Calculated properties

Formula  Symmetry  Case  Functional  Remark  Result
V7Ir  Im-3m, No. 229  -  rSCAN  -  N(E) within ~0.4 eV of EF 1.150 states/eV per atom
CmAs  Fm-3m, No. 225  (001) surface plane, slab thickness = 14.5 Å  PBEsol  -  E_vac − EF 3.91 eV
AgCrP2S6  P2/c  sheet, 1 layer  r²SCAN  not the ground state  electron affinity 4.82 eV
ordered Hf2TiSi1.5Ge0.5  Amm2, No. 38  -  PBEsol  -  N(E) within ~0.4 eV of EF 0.780 states/eV per atom; VRH shear modulus G 102.8 GPa; E_Hill 251.6 GPa; max. Γ phonon freq. (computed cell) 426.6 cm^-1; Hf2TiSi2–Hf2TiGe2 mixing energy (P4/mbm endmembers as reference) 0.898 meV atom⁻¹; Poisson's ratio (Hill) 0.223
HgC4N2H4Br2  C2/m, No. 12  (100) surface plane, slab thickness = 11.9 Å  HSE12s  -  E_vac − E_VBM 6.60 eV
NaBa3P  P63/mmc, No. 194  -  PBEsol  -  formation energy -0.47 eV atom⁻¹
HfCrAl4  Pmma, No. 51  -  MACE-MPA-0 (machine-learned potential)  -  frequency of the lowest Γ-point optical mode (negative values denote imaginary frequencies) 65.66 cm^-1
Mg2CuTeO6  P1, No. 1  neutral vacant magnesium site (6-fold site), simulation box of 30 atoms  PBEsol0  doubtful  calculated largest energy gap near the Fermi level 1.752 eV; total spin magnetic moment of the cell 3 μB
MgSn2  C2/m, No. 12  (100) surface plane, slab thickness = 9.5 Å  r²SCAN  -  surface energy γ 0.37 J/m²
Ba2Ag3GaAl4  C222  Ca substituting for Ba, 1 in 6  r²SCAN  -  substitutional energy -0.01 eV
Mg2Ge  P-62m, No. 189  -  MACE-MPA-0 (machine-learned potential)  -  mean atomic volume 20.0 Å³/atom
CsCl-type CoSi  Pm-3m  In substituting for Si, 1 in 16  rMS-RPBEl  -  N(E) within ~0.4 eV of EF 0.497 states/eV per atom; spin polarisation in the vicinity of the Fermi level -6.16 %; total spin magnetic moment of the cell 3.865 μB; largest local magnetic moment (spin contribution) 0.643 μB
CaCu4Zn4  I4/m  (101) surface, 7.6 Å film  rMS-RPBEl  -  E_vac − EF 3.85 eV
Ta2Mo  P-3m1  neutral C interstitial, 36-atom cell, Ta-rich  HSE06  doubtful: it includes the strain energy of another functional's geometry  energy of formation -0.93 eV
ordered Ga0.2Al0.8N  I-4, No. 82  (100) surface plane, slab thickness = 3.5 Å  PBEsol  -  electron affinity 4.97 eV
V2In  I4/mmm, No. 139  (110) surface plane, slab thickness = 4.5 Å  optB88-vdW  doubtful: it includes the strain energy of another functional's geometry  surface energy γ 1.61 J/m²